Calculated properties

LiAg3 in Pm-3m, on the lattice of PtAg3; HSE; computed bandgap energy: 0.0 eV
BaCdAsF in P4/nmm; r²SCAN+rVV10; computed bandgap energy: 1.3 eV
PbHgSSe in P3m1; LDA; computed bandgap energy: 0.4 eV
AuTl in Pnma; HSE; computed bandgap energy: 0.0 eV; vs observed: AuTl (phase not stated): band gap = 0 eV (a metal, no gap)
MgGa2S2Se2 in P1; LC-ωPBE; computed bandgap energy: 8.4 eV
PbO2 in I41/amd; optB88-vdW; computed bandgap energy: 0.0 eV; vs observed: PbO2 (β, P42/mnm): optical gap = 1.7 eV
Co3Pd2 in R-3m, without spin polarization; HSE; computed bandgap energy: 0.0 eV
Cs2AuAs in Cmcm; DD-r²SCANH; computed bandgap energy: 1.7 eV
Sr2Sc2O5 in P4/mmm, on the lattice of Sr2Lu2O5; vdW-DF2; computed bandgap energy: 2.0 eV
bismuth-I, (10-10)-plane biaxial strain: -1%; HSE; computed bandgap energy: 0.0 eV; vs observed: unstrained Bi (R-3m): smallest direct gap = 0.01 eV (0 K, L-point gap of a semimetal, indirect band overlap)
Hf4SnS9Se in P3m1, under 2 GPa pressure; HSE06+D3; computed bandgap energy: 1.1 eV
Pb8Se5STe2 in F222; r²SCAN; computed bandgap energy: 0.5 eV